At the HISS level, a dangling bond on twofold Hf-coordinated O with H added near the interface between amorphous HfO₂ and a WSe₂ monolayer (within non-crystalline HfO₂, 1.4 Å from interface no. 2) (remark: one site in one model; shallow levels aren't counted; a lower structure may be missing) shows a stable charge state q for all Fermi levels in the gap of the WSe₂ monolayer of 0.00 e.